tetragonal GaRu2P (P4/mmm)
functional: r2SCAN meta-GGA
average interband dielectric loss factor ε″ over the 800–2500 nm band: 9.9